DFT results

crystal & case & method & remark & result \\
\hline
uncovered (110) surface of SnO$_2$ with the rutile structure & ordered monolayer of the thiol C11H22S (R-SH → RS* + H*, R = undec-10-enyl, H* on a surface anion), Γ = 2.33 molecules nm⁻², 1/cell & r2SCAN+rVV10 on rev-vdW-DF2 geometries & not checked against measurements; sensitive to the slab's thickness & energy of reaction per attached molecule starting from the unfunctionalised substrate and the gas (negative if downhill) -3.00 eV \\
adsorbate-free Ir(111) surface & ordered monolayer of the carboxylic acid C5H10O2 (R-COOH → RCOO* + ½ H2, R = butyl), Γ = 3.93 molecules nm⁻², 1/cell & optB88-vdW on rev-vdW-DF2 geometries & not checked against measurements; a thicker slab probably binds a little more strongly & energy of reaction per attached molecule starting from the unfunctionalised substrate and the gas (negative if downhill) -1.22 eV \\
uncovered (110) surface of TiO$_2$ with the rutile structure & ordered monolayer of the thiol C6H6S (R-SH → RS* + H*, R = phenyl, H* on a surface anion), Γ = 3.49 molecules nm⁻², 2/cell & r2SCAN+rVV10 on rev-vdW-DF2 geometries & not checked against measurements; sensitive to the slab's thickness; protons moved, so the layer isn't quite the equation's product & energy of reaction per attached molecule starting from the unfunctionalised substrate and the gas (negative if downhill) -1.16 eV \\
unpassivated (0001) face of hexagonal La$_2$O$_3$ & ordered monolayer of the phosphonic acid C18H39O3P (R-PO(OH)2 → RPO3H* + H*, R = octadecyl, H* on a surface anion), Γ = 3.74 molecules nm⁻², 2/cell & rev-vdW-DF2 & not checked against measurements; protons moved, so the layer isn't quite the equation's product; includes a rearrangement of the surface & energy of reaction per attached molecule starting from the unfunctionalised substrate and the gas (negative if downhill) -4.86 eV; reaction energy per unit area relative to the uncoated surface and gas-phase molecules (negative = favorable) -18.2 eV/nm² \\